DFT results

CoPt2Ni3 (space group P3m1, no. 156); PBEsol; elastic constant C13: 143.0 GPa; elastic constant C33: 414.6 GPa; elastic constant C44: 91.68 GPa; largest spin moment on one atom: 1.853 μB; Poisson's ratio (Hill average): 0.303; longitudinal speed of sound in a polycrystal: 5.273 km/s
Ir8Co (space group I4/mmm), neutral Co-on-Ir antisite (next to 2 Co and 10 Ir), 27-atom cell; r2SCAN; density of states within about 0.4 eV of the Fermi level: 0.982 states/eV per atom; spin polarisation near the Fermi level: 4.83 %; largest spin moment on one atom: 1.913 μB
La2ZnSi (space group P21/m, no. 11), (010) face, 10.3 Å film; HSE06; density of states within about 0.2 eV of the Fermi level: 0.724 states/eV per atom
Ca2AgAuAs2 (space group P-6m2, no. 187), (11-20) face, 4.4 Å film; r2SCAN+SOC; ionization potential: 4.05 eV
PdAu2In (space group I-4m2, no. 119), (100) face, 10.3 Å film; WC (remark: doubtful: it includes the strain energy of another functional's geometry); surface energy: 1.18 J/m²
ScOBr, Sc(Br)^{×} center in a sheet, 24-atom cell; TASK; calculated widest gap near the Fermi level: 2.701 eV; calculated gap between filled and empty levels: 0.150 eV
La2Pt2In (space group P4/mbm, no. 127), (100) face, 3.9 Å film; r2SCAN; work function: 2.17 eV
SrAgTaS4 (space group P21/m); PBEsol; mean electron mass: 1.29 electron masses